Calculated properties

Crystal  System  Functional  Remark  Quadrupole coupling C_Q of ¹⁷O [MHz]  Field-gradient asymmetry η
reduced-density amorphous InGaZnO4 (ρ = 5.53 g cm⁻³)  O atom (bonded to 2 In and 2 Zn; to 2 In and 1 Zn without the defect; 3.68 Å from the defect) at interstitial H (charge -1; as a hydroxyl; nearest metals Ga at 2.3 Å, Zn at 2.4 Å, Zn at 2.7 Å, Ga at 2.8 Å and In at 2.9 Å)  r2SCAN meta-GGA  such values missed their lab check; a learned potential made the glass; metals trap two of the electrons, and in HSE06 such forms are almost never as stable as charge +1  1.80  0.83